HSE06 gives titanium on the hafnium site near the interface of a-HfO2 on a-SiO2 (layer: amorphous HfO2, distance from interface 2: 0.4 Å, bonded atoms: 7 O) (remark: one site in one model; a metastable level; the glass itself may hold the carrier; not converged with the cell's size; this method missed its lab check; includes rebonding) an optical (vertical) transition level ε_opt(-1→-2) with respect to the valence band maximum of amorphous HfO2 of 5.93 eV, a reorganization energy in the final charge state, q = -1 → -2 of 1.25 eV, an optical (vertical) transition level ε_opt(-2→-1) with respect to the valence band maximum of amorphous HfO2 of 3.46 eV, a reorganization energy in the final charge state, q = -2 → -1 of 1.22 eV and a mass-weighted structural difference between the equilibrium geometries in charge states -1 and -2 of 5.6 amu^½ Å.

optB88-vdW//rev-vdW-DF2 gives Al(CH3CH(CH2)CH3)Cp adsorbed on Al-terminated γ-TiAl(110) (remark: the same calculation in rev-vdW-DF2 missed its lab check) an E_form (ref. Al(s), CH4(g), H2(g)) of 6.89 eV.

ωB97M-V/SMD//B3LYP-D4 predicts that the first transition state in the aqueous cleavage of the Si-O bond of Si(CH3)3-OSiH3 (a cluster model of a low-k organosilicate) by NH2O⁻ (3 further explicit waters, etchant at 1 mol/L, associative path; at this point: Si-O forms) has a WBI(Si–O_leaving) of 0.59, an IAO atomic charge at the Si centre of 1.53 e, a q_IAO(leaving O) of -1.03 e and a Wiberg index of the developing Si···O bond of 0.17.

r2SCAN predicts that a N substitutional on O in low quartz (SiO2) (total magnetic moment 1 μB for q = 0 and 0 μB for q = -1) (remark: such energies were too low in their lab check) has a vertical optical emission energy, conduction band to defect, charge 0 before capture of 2.41 eV, a vertical optical ionization energy, electron to the conduction band, initial charge state -1 of 4.94 eV, a vertical emission energy for radiative capture of a hole by the defect in charge state -1 of 1.67 eV and a vertical excitation energy from the VBM to the defect level, initial charge state 0 of 4.20 eV.